Calculated properties

When a Ga atom (neighbours O at 1.85, 1.89 and 1.92 Å; H at 1.56 Å; nearest metal In at 3.05 Å; 1.56 Å from the defect) at an O vacancy holding one H (charge 0; as H on metal; the missing O was bonded to 2 In and 1 Ga; nearest metals In at 2.1 Å, Ga at 2.2 Å, In at 2.4 Å, Zn at 3.8 Å and In at 3.9 Å) in a-InGaZnO (In:Ga:Zn = 10:1:1) is calculated with HSE06 on r2SCAN geometries (remark: not checked against measurements; a learned potential made the glass; it may ionize in a larger cell; this method's Ga and In couplings were 30 to 70% too small in two measured radicals; the isotropic part lacks core polarization; this form is never the stable one in HSE06), the isotropic ⁶⁹Ga hyperfine coupling is 96.0 MHz, the principal ⁶⁹Ga hyperfine value (smallest in size) is 90.0 MHz, the principal ⁶⁹Ga hyperfine value (middle in size) is 91.0 MHz and the principal ⁶⁹Ga hyperfine value (largest in size) is 109 MHz.